(111) face of silicon capped with hydrogen atoms, reaction PH3(g) + H* → PH2* + H2(g) (exchange with a surface group; the two bonds swap partners) at a surface Si atom, in-plane supercell area 1.15 nm²; transition-state theory on HSE06-D3(BJ)//r2SCAN+rVV10 (remark: not checked against measurements); log10 of the rate of crossing the barrier in s⁻¹ (from the gas at 1 Torr, per free site, 400 °C): -11.1; log10 of the rate of crossing the barrier in s⁻¹ (from the gas at 1 Torr, per free site, 600 °C): -7.8; log10 of the rate of crossing the barrier in s⁻¹ (from the gas at 1 Torr, per free site, 800 °C): -5.6; log10 of the rate of crossing the barrier in s⁻¹ (from the gas at 1 Torr, per free site, 1000 °C): -4.1